Simulation summary

[PBEsol] WTi3Si4 (Pmm2), -1% biaxial strain in the (010) plane: theoretical band gap = 0.00 eV